First-principles data

Formula & Symmetry & Functional & Field gradient Vzz (Hg) [×10²¹ V/m²] & Field gradient's asymmetry (Hg) \\
\hline
Rb2Hg3ZnF12 & R-3m & r2SCAN meta-GGA & -7.80 & 0.17 \\